{"compound": "Nb2Ni7", "space_group": "C2/m", "system": "(001) surface, 11.7 Å film", "method": "r2SCAN+rVV10", "work function [eV]": 5.2}
{"compound": "Rh₂O₃", "space_group": "No. 60", "system": "(100) surface plane, 10.8 Å thick", "method": "HSE06", "conduction band minimum below the vacuum level [eV]": 3.4}
{"compound": "KTcO3", "space_group": "P21/m", "system": "(001) surface, 6.5 Å film", "method": "BEEF-vdW", "conduction band minimum below the vacuum level [eV]": 2.8}
{"compound": "YNiGe₂", "space_group": "No. 63", "system": "(100) surface plane, 6.1 Å thick", "method": "r2SCAN+rVV10", "DOS near EF (about ±0.2 eV) [states/eV per atom]": 0.822}
{"compound": "Mg₃Y₂Si₃N₈", "space_group": "No. 6", "system": "neutral N vacancy defect (site 4 of 6), 32-atom cell, μi = μi(pure element)", "method": "r2SCAN+D3(BJ)", "remark": "doubtful: it includes the strain energy of another functional's geometry", "formation enthalpy [eV]": 3.8}
{"compound": "Al₄PAsSb₂", "space_group": "No. 8", "system": "(010) surface plane, 8.3 Å thick", "method": "PBEsol", "surface energy γ [J/m^2]": 0.7}
{"compound": "Pb₇SSe₄Te₂", "space_group": "No. 107", "system": "neutral Pb vacancy defect (site 3 of 7), 28 atoms/cell", "method": "r2SCAN", "maximum atomic displacement in the host lattice [Å]": 0.975}
{"compound": "Li2B2S5", "space_group": "Cmcm", "system": "Bi substituting for S (site 1 of 3), 1 in 30", "method": "HSE06", "calculated widest gap in the density of states around EF [eV]": 1.334, "calculated electronic gap between occupied and empty levels [eV]": 1.334, "total spin magnetic moment of the cell [μ_B]": 1, "maximum atom-resolved spin moment [μ_B]": 0.173}
{"compound": "Co₂Rh₃NiAl₆", "space_group": "No. 71", "method": "PBEsol", "mean bond length at the Co site for 8-fold coordination [Å]": 2.517}
{"compound": "CoNi₂Cu₃Al₆", "space_group": "No. 65", "method": "HSE06", "DOS near EF (about ±0.4 eV) [states/eV per atom]": 0.193, "spin polarization near EF [%]": -12.79, "maximum atom-resolved spin moment [μ_B]": 1.377}
{"compound": "BaY₂O₄", "space_group": "No. 63", "system": "Cl at the O position (next to 2 Y), 1 out of 16", "method": "SevenNet-0 (machine-learned potential)", "substitution energy E_sub [eV]": 2.0}
{"compound": "beta-HgB₄O₇", "method": "HISS", "remark": "doubtful", "calculated widest gap in the density of states around EF [eV]": 4.559}